First-principles data

orthorhombic BiNiO3 in Pnma was studied in CHGNet 0.3.0 (machine-learned potential), where its mean atomic volume equals 11.9 Å³/atom. Within DFT (PBE), CdZnSSe in Pmm2 ([001] axis strained uniaxially by +1.6%) (remark: doubtful) is found to have a static ε_r of 11.0. B2NP in P3m1 (+2% biaxial strain in the (11-20) plane, other dimensions held) was studied in DFT (PBE) (remark: without LO-TO splitting), where its maximum zone-center phonon frequency (no LO-TO splitting) equals 898 cm-1. Zr2WVO8 in Cmmm was studied in DFT (PBEsol), where its E_f equals -2.75 eV/atom. Within DFT (PBEsol), In2GaSb3 in Imm2 (remark: doubtful) is found to have a Debye temperature (elastic) of 205.6 K. In the lab, CdP2 (phase not stated) shows a band gap of 2.02 eV. CdP2 in I4122 was studied in HSE06@PBE, where its calculated band gap equals 1.28 eV. ordered Ta0.5Nb0.5Co2 in P-6m2 was studied in DFT (PBEsol), where its a equals 4.707 Å, its unit-cell edge length c equals 7.637 Å, its ρ_calc equals 11.55 g cm⁻³, its average nearest-neighbour interatomic distance equals 2.471 Å, its shortest center-to-vertex distance in the Ta coordination polyhedron equals 2.748 Å and its maximum first-shell Ta–neighbour separation r_max equals 2.891 Å. Within DFT (PBEsol), C14 ZrMn2 (ε = +1.5% along [11-20], all other strain components zero) is found to have a magnetic moment of 0.35 Bohr magnetons per atom. Within MACE-MPA-0 (machine-learned potential), a sheet of NbZrS2Te2 (+1.2% biaxial strain in its plane) is found to have a strain energy of 2.188 meV/atom and an avg. in-plane σ_2D (tension > 0) of 0.732 N/m. Within DFT (PBE), YScAs2 in P4/mmm is found to have an electronic density of states near the Fermi level (within about 0.2 eV) of 0.118 states/eV per atom. ordered Ge0.5Si2.5N4 in I-4 (under biaxial strain of +3% in the (110) plane) was studied in GFN1-xTB (tight binding), where its m_e* equals 0.81 m_0. alpha-AlH3 was studied in DFT (PBE), where its Hill shear modulus equals 42.00 GPa, its Young's modulus E in the Hill approximation equals 83.59 GPa, its second-order elastic constant C11 equals 70.86 GPa, its second-order elastic constant C12 equals -19.01 GPa and its second-order elastic constant C13 equals 14.79 GPa.